Relaxed structures from a DFT study of the reaction AlCl3* → AlCl2* + Cl* on Al-terminated Al3Ti(110) precovered with 17.9 Ti per nm²

They can include metastable forms and reference structures, such as a clean host or a free molecule. Learned potentials proposed many of the starting structures, and made any amorphous part.

A slab (Al66Ti43), relaxed in rev-vdW-DF2 with the first 48 atoms held:
109
Lattice="10.842 0 0 -2.7105 12.9145 0 0 0 30" pbc="T T F"
Al 1.355 2.152 6
Al 4.066 2.152 6
Al 6.776 2.152 6
Al 9.487 2.152 6
Al -1.355 6.457 6
Al 1.355 6.457 6
Al 4.066 6.457 6
Al 6.776 6.457 6
Al -1.355 10.762 6
Al 1.355 10.762 6
Al 4.066 10.762 6
Al 6.776 10.762 6
Al 0 0 7.355
Ti 2.711 0 7.355
Al 5.421 0 7.355
Ti 8.132 0 7.355
Ti 0 4.305 7.355
Al 2.71 4.305 7.355
Ti 5.421 4.305 7.355
Al 8.132 4.305 7.355
Al 0 8.61 7.355
Ti 2.711 8.61 7.355
Al 5.421 8.61 7.355
Ti 8.131 8.61 7.355
Al 1.355 2.152 8.71
Al 4.066 2.152 8.71
Al 6.776 2.152 8.71
Al 9.487 2.152 8.71
Al -1.355 6.457 8.71
Al 1.355 6.457 8.71
Al 4.066 6.457 8.71
Al 6.776 6.457 8.71
Al -1.355 10.762 8.71
Al 1.355 10.762 8.71
Al 4.066 10.762 8.71
Al 6.776 10.762 8.71
Ti 0 0 10.066
Al 2.711 0 10.066
Ti 5.421 0 10.066
Al 8.132 0 10.066
Al 0 4.305 10.066
Ti 2.71 4.305 10.066
Al 5.421 4.305 10.066
Ti 8.132 4.305 10.066
Ti 0 8.61 10.066
Al 2.711 8.61 10.066
Ti 5.421 8.61 10.066
Al 8.131 8.61 10.066
Al 4.064 2.144 11.419
Al 6.785 2.151 11.394
Al 9.497 2.152 11.415
Al -1.357 6.46 11.443
Al 1.346 6.454 11.41
Al 4.054 6.454 11.39
Al 6.776 6.464 11.415
Al -1.355 10.765 11.425
Al 1.362 10.765 11.443
Al 6.766 10.763 11.44
Al 1.355 2.146 11.455
Al 4.063 10.761 11.493
Ti 8.142 0.012 12.747
Al 2.698 4.279 12.737
Ti 5.42 4.304 12.69
Al -0.008 8.613 12.748
Ti 2.696 8.593 12.745
Ti 2.719 0.008 12.804
Al 5.442 0.002 12.784
Ti -0.005 4.311 12.784
Al 8.139 4.318 12.751
Al 5.395 8.611 12.796
Ti 8.116 8.604 12.754
Al -2.705 12.907 12.775
Al 6.765 2.223 14.095
Al 9.553 2.176 14.144
Al 1.294 6.434 14.143
Al 4.093 6.372 14.084
Al 6.83 6.412 14.149
Al 4.022 2.216 14.157
Al 6.711 10.748 14.169
Al -1.348 10.763 14.168
Al 1.433 10.798 14.177
Al 1.371 2.14 14.313
Al 9.472 6.486 14.267
Al 4.074 10.766 15.083
Ti 5.333 0.234 15.511
Ti 8.124 0.303 15.515
Ti 8.229 4.194 15.49
Ti 5.461 4.318 15.466
Ti 2.645 4.404 15.467
Ti 2.771 8.279 15.51
Ti 5.472 8.337 15.537
Ti 0.034 8.669 15.479
Ti -2.674 12.81 15.512
Ti 8.107 8.699 15.6
Ti -0.024 4.307 15.703
Ti 0.025 12.756 15.751
Ti 9.646 1.959 16.945
Ti 6.777 2.341 16.892
Ti 3.94 2.389 16.912
Ti 4.089 6.232 16.913
Ti 6.935 6.296 16.906
Ti -1.333 10.642 16.932
Ti 1.715 10.606 16.912
Ti 6.427 10.897 16.896
Ti 1.267 6.723 16.984
Ti -1.289 6.841 17.021
Ti 1.454 2.543 17.071
Ti 4.12 9.429 17.502
Ti 4.009 12.102 17.497
